First-principles data

hexagonal La<sub>2</sub>O<sub>3</sub> [P-3m1], fluorine–vacancy defect pair (F<sub>O</sub>–V<sub>O</sub>), charge -2, spin 3/2, on the O site with 6 La at a mean 2.73 Å and the O site with 4 La at a mean 2.39 Å, about Cs symmetry | DD-PBE0 on HSE06 geometries (remark: the ground state is unsure) | net unpaired spin on all fluorine atoms combined: 0.08 electrons | net unpaired spin on all lanthanum atoms combined: 1.89 electrons | net unpaired spin on all oxygen atoms combined: 1.03 electrons
AlN(0001), with three F for every four top Al atoms, Mo atom (bonded to 2 O and 2 Cl, and to F of the surface) of intact adsorbed MoO2Cl2, coverage 1.00 per nm² | r²SCAN ΔSCF on r²SCAN+rVV10 geometries (remark: not checked against measurements; the slab has an unscreened polarization field; a bond of the surface opens; less sure for a transition metal in a compound) | initial-state contribution to the Mo 3d5/2 core-level shift relative to Mo bonded to 2 O and 2 Cl in gas-phase MoO<sub>2</sub>Cl<sub>2</sub>: 2.22 eV
α-quartz GeO<sub>2</sub> [P3<sub>1</sub>21], aluminum atom occupying a germanium lattice site (Al<sub>Ge</sub>), net spin 2 μB at charge +1 and 1 μB at charge 0, in a metastable form at charge 0 | DFT-r2SCAN (remark: one charge would lose its carrier to a band; such values missed their lab check) | ħΩ (charge +1, +1/0 configuration coordinate): 18 meV | reorganization energy in charge state 0, from the optimized geometry of charge state +1: 0.45 eV | Huang–Rhys factor S for relaxation in charge state 0 from the geometry of charge state +1: 9.9 | ħΩ (charge 0, +1/0 configuration coordinate): 24 meV | PL FWHM (0 K, electron capture, initial charge +1): 0.41 eV
OH-terminated α-cristobalite SiO<sub>2</sub>(101) with 4.9 single Si-OH groups per nm², loss peak (mostly the antisymmetric C-H stretch of CH3 bonded to N; the lower in wavenumber of 2 such) in the infrared difference spectrum (after less before, reacting groups only, field normal to the surface, 20 cm-1 line width) of the step O-Hf(NEtMe)(OH)2* + H2O → O-Hf(OH)3* + HNEtMe (earlier: Hf(NEtMe)4 binds at O-H and loses NEtMe as HNEtMe, then H2O replaces the grafted group's NEtMe with OH, releasing HNEtMe (twice)), 1.6 nm² cell | r²SCAN+rVV10 (remark: such values missed their lab check in r2SCAN+rVV10; the product may have lower forms) | vibrational frequency in the harmonic approximation: 3015 cm-1
hydroxylated α-Al<sub>2</sub>O<sub>3</sub>(0001) termination with 15.3 μ-OH/nm², surface O atom (bonded to 2 Al, and to Si of the adsorbate; accepting an H bond from O; 0.1 Å above the adsorbate-free surface's top heavy atom; one of 2 alike) beside the adsorbed product of the step O-H* + O-Si(OEt)3* → (O)2Si(OEt)2* + EtOH (earlier: Si(OEt)4 binds at O-H and loses OEt as EtOH), coverage 0.73 per nm² | r²SCAN on r²SCAN+rVV10 geometries (remark: the product may have lower forms) | ground-state q<sub>Bader</sub>(O): -1.64 e | Bader charge on O in the core-hole state, including the charge of the hole: -0.93 e
a-InGaZnO (In:Ga:Zn = 1:3:6), O atom (bonded to 1 Ga and 2 Zn at 1.85 to 2.03 Å), defect-free, quenched sample 8 | LAK on r²SCAN geometries (remark: such values missed their lab check; a learned potential made the glass) | ¹⁷O QCC (C_Q): 5.31 MHz
Si–O bond cleavage of Si(C<sub>2</sub>H<sub>5</sub>)(CH<sub>3</sub>)<sub>2</sub>–OSiH<sub>3</sub> by HF together with H<sub>3</sub>O⁺ in aqueous solution (cluster model of a silylated oxide or low-k dielectric film), 3 further explicit waters, etchant at 1 mol/L, its parts already together, direct path with no adduct | ωB97M-V/C-PCM//B3LYP-D4 (remark: this method missed its lab check; the change with temperature is unreliable) | log10 of the Eyring rate constant per bond (s⁻¹) at 80 °C and 1 M preassociated etchant: -0.6
β-Si3N4(0001) with 6.0 NH2 and 6.0 NH per nm², band of the rock of CH2 bonded to C and N (mixed with the rock of CH3 bonded to C; one mode per cell) at the reacting site after the step N-H* + Hf(NEtMe)4 → N-Hf(NEtMe)3* + HNEtMe, 1.5 nm² cell | rev-vdW-DF2 (remark: such values missed their lab check in r2SCAN+rVV10; the product may have lower forms) | vibrational frequency in the harmonic approximation: 782 cm-1
anatase TiO2 [I41/amd], Ni on Ti's site, net spin 2 μB at charge +2 and 1 μB at charge +1 | DFT-HSE06 (remark: the same atoms are lower as another defect) | offset ΔQ of the potential energy curve minima for charge states +2 and +1: 2.45 amu^½ Å | maximum atomic displacement between charge states +2 and +1: 0.26 Å
bare (100) face of Si<sub>0.5</sub>Ge<sub>0.5</sub> reconstructed into a p(2×2) pattern of tilted dimers, one impact of a neutral 50 eV Ar atom, incident along the normal, aimed at a point 0.1 Å from the highest atom, which is Ge, on a line that passes 0.09 Å from Ge at the top and 1.84 Å from Ge 1.7 Å below the top, slab at 0 K, at the moment of the greatest force on the projectile | r²SCAN molecular dynamics (remark: one trajectory, not a mean) | force F exerted on the projectile: 125.3 eV/Å | internuclear distance between the projectile and the closest Ge atom: 1.31 Å | instantaneous projectile kinetic energy: 10.46 eV
AuAl<sub>2</sub> [Fm-3m], cadmium atom occupying an aluminum lattice site (Cd<sub>Al</sub>) | optB86b-vdW on r²SCAN geometries (remark: not checked against measurements) | defect formation energy of dissolved Cd, chemical potentials fixed by bulk Cd and bulk Al: 0.73 eV
O vacancy near the amorphous SiO<sub>2</sub>/β-Ga<sub>2</sub>O<sub>3</sub>(-201) interface, 2.9 Å into the β-Ga2O3 from interface 1, total charge 0, reaction: the O vacancy + H2 → 2 H on its cations | DFT-r2SCAN (remark: one path at one site in one model; only H's modes are counted, with one too many at the saddle; not checked against measurements) | ZPE correction to E<sub>a</sub>,fwd with ordinary hydrogen (protium): -0.042 eV | ZPE correction to the forward barrier (D): -0.030 eV | ZPE correction to the reverse activation energy (H): -0.043 eV | ZPVE correction to the reverse reaction barrier with D: -0.031 eV | ΔE<sub>ZPE</sub> (reaction, H): 0.001 eV | zero-point energy contribution to ΔE of reaction, with deuterium: 0.001 eV